Compound & Space group & Theory & Remark & Result \\
\hline
SrInP (strontium indium phosphide) & P3m1, no. 156 & DFT (LDA) & - & directionally averaged hole effective mass (harmonic mean) 0.289 mₑ \\
NbVO5 & Pmn21 & HSE06+D3(BJ) & - & directionally averaged hole effective mass (harmonic mean) 2.079 mₑ; polycrystalline shear modulus in the Voigt-Reuss-Hill approximation 46.98 GPa; VRH-averaged elastic modulus E 125.2 GPa; max. Γ phonon freq. (computed cell) 1054 cm^-1; Poisson's ratio (Hill) 0.332; polycrystalline longitudinal sound velocity 6.722 km s⁻¹ \\
ordered Ba0.5Sr0.5ZrO3 & Imm2, no. 44 & rSCAN & doubtful & directionally averaged hole effective mass (harmonic mean) 2.389 mₑ \\
ordered Cs0.5RbK0.5AuBi & Pm, no. 6 & DFT-PBEsol & doubtful & directionally averaged hole effective mass (harmonic mean) 1.425 mₑ \\
VSn3O8 (vanadium tin oxide) & Immm, no. 71 & DFT (r2SCAN) & doubtful & directionally averaged hole effective mass (harmonic mean) 3.156 mₑ \\
RbLaSnBr6 (rubidium lanthanum tin bromide) & P312, no. 149 & DFT (LDA) & doubtful & directionally averaged hole effective mass (harmonic mean) 3.910 mₑ \\
Ba4SbI2Cl3 & Cm, no. 8 & hybrid DFT (HSE06) & - & directionally averaged hole effective mass (harmonic mean) 0.721 mₑ \\
LaAuO3 (lanthanum gold oxide) & Ama2, no. 40 & DFT (LDA) & - & directionally averaged hole effective mass (harmonic mean) 1.652 mₑ \\
ordered Sc0.5In0.5N & I4_1/amd, no. 141 & DFT (r2SCAN) & - & directionally averaged hole effective mass (harmonic mean) 0.565 mₑ \\
ordered Sb2Te2Se0.5S0.5 & P2/m, no. 10 & DFT (r2SCAN) & doubtful: the gap is so narrow that the bands may be inverted & directionally averaged hole effective mass (harmonic mean) 0.093 mₑ \\
SrCa2O3 (strontium calcium oxide) & P-3m1, no. 164 & DFT (LDA) & - & directionally averaged hole effective mass (harmonic mean) 0.821 mₑ \\
LiAgHgSiSe3Te & P1 & hybrid DFT (HSE06) & - & directionally averaged hole effective mass (harmonic mean) 0.816 mₑ; ΔE_mix vs. Cm Ag2HgSiSe3Te and Cm Li2HgSiSe3Te -2.147 meV atom⁻¹ \\
MgPb7SSe7 & P3m1, no. 156 & EV93 & - & directionally averaged hole effective mass (harmonic mean) 0.301 mₑ \\
ordered AlAs0.25Sb0.75 & Amm2, no. 38 & DFT (r2SCAN) & - & directionally averaged hole effective mass (harmonic mean) 0.219 mₑ \\
Na2YAsO4 & P2/m, no. 10 & r²SCAN+D3(BJ) & - & directionally averaged hole effective mass (harmonic mean) 1.024 mₑ \\
Ba2MgTe2F2 & P-4m2 & DFT-PBEsol & doubtful & directionally averaged hole effective mass (harmonic mean) 0.758 mₑ \\
ordered Cs0.5Rb0.5CaSb & P4mm, no. 99 & DFT (r2SCAN) & doubtful & directionally averaged hole effective mass (harmonic mean) 2.768 mₑ \\
Cd2SnSSe2 & P3m1, no. 156 & HLE17 & - & directionally averaged hole effective mass (harmonic mean) 0.813 mₑ \\
Sr3STe2 & P-3m1, no. 164 & WC & - & directionally averaged hole effective mass (harmonic mean) 0.393 mₑ \\
LiAgZnGeTe4 & I-4, no. 82 & MS-PBEl & - & directionally averaged hole effective mass (harmonic mean) 0.209 mₑ \\
AgCuAl2O4 (silver copper aluminum oxide) & P-6m2, no. 187 & vdW-DF-cx & doubtful & directionally averaged hole effective mass (harmonic mean) 7.096 mₑ \\
RbZnP (rubidium zinc phosphide) & P6_3/mmc, no. 194 & SCAN & - & directionally averaged hole effective mass (harmonic mean) 0.213 mₑ \\
CsAuHgTe2 & Cmme & optB88-vdW & - & directionally averaged hole effective mass (harmonic mean) 0.483 mₑ \\
ordered TiRhSb0.5As0.5 & P-4m2, no. 115 & LDA (VWN) & - & directionally averaged hole effective mass (harmonic mean) 0.634 mₑ \\